CaPt2Bi2 (P21/m) by r2SCAN+rVV10 => ΔE_f -0.55 eV atom⁻¹
V5Fe6Sn (Immm) by r²SCAN => ΔE_f -0.02 eV atom⁻¹